When a (0001) slab of α-quartz germania (9.4 Å slab) is calculated with PBE (remark: doubtful: it includes the strain energy of another functional's geometry), the surface energy is 1.12 J/m^2.

When a neutral vacant Pt site (Va_Pt) in FePt2Ni (P4/mmm) (cell size N_atoms = 32) is calculated with PBEsol, the average outward breathing displacement of the defect's nearest neighbours is -0.055 Å and the largest displacement magnitude among host-lattice atoms is 0.107 Å.

When the (010) surface of W3Mo (Cmmm) (6.7 Å film) is calculated with r2SCAN+SOC, the workfunction is 4.87 eV.

We ran HSE06@PBE on the (11-20) surface of InGaAl2N4 (P3m1) (8.1 Å film) and found that its theoretical band-gap energy is 2.29 eV.